Calculated properties

Crystal  Space group  Case  Theory  Remark  Result
BiAl2Se4  P4/nnc  Se vacancy  HSE06  -  ε(+2/0) − Ev 1.54 eV; Ec − ε(+2/0) 1.48 eV; ε(0/−2) − Ev 1.75 eV; Ec − ε(0/−2) 1.27 eV; ε(−2/−3) − Ev 2.50 eV; Ec − ε(−2/−3) 0.52 eV
swedenborgite NaBe4SbO7  -  (10-10) surface, top layer half a layer of O, then NaBeSbO, from the bulk band edges  HSE06  -  electron affinity 2.5 eV
Ca2SnO4  Imma  aluminum replacing tin  r2SCAN with HSE06 band edges  further charges may be stable  emission FWHM at room temperature for electron capture in charge state 0 0.65 eV
RbTi2Br9  P2/c  oxygen replacing bromine, 2f position, fractional coordinates 0.5, 0.46, 0.25  r2SCAN+rVV10 with HSE06 band edges  -  emission FWHM at room temperature for electron capture in charge state 0 0.47 eV
BaSe2F10  C2/c  -  r2SCAN+rVV10  -  formation energy from the elements -2.4 eV per atom
AcSF  P4/nmm  antisite sulfur on the fluorine sublattice  r2SCAN with HSE06 band edges  further charges may be stable  ε(+3/+1) − Ev 0.27 eV; Ec − ε(+3/+1) 2.64 eV; ε(+1/−1) − Ev 1.23 eV; Ec − ε(+1/−1) 1.69 eV
Hf3TiO8  P-1  chromium replacing hafnium, 2i site at (0.22, 0.79, 0.77)  r2SCAN with HSE06 band edges  -  0–0 transition energy for electron capture starting from charge state 0 2.58 eV; reorganization energy for electron capture by the q = 0 defect 1.05 eV; average phonon energy for electron capture in charge state 0 73 meV; Huang–Rhys factor S (lower bound, electron capture, q = 0) 14.4; classical barrier for nonradiative electron capture in the 0 charge state 0.56 eV; peak photon energy emitted if electron capture by the 0 charge state is radiative 1.53 eV
SiGe  F-43m  Ta_i migration, ordered zinc-blende, neutral, unpaired electrons: 1  r²SCAN  If the spin changes on the way, to 3 unpaired electrons, the barrier in r2SCAN could be as low as 2.05 eV; If the spin changes on the way, to 3 unpaired electrons, the barrier in HSE06 could be as low as 2.01 eV  Em (3D) 2.21 eV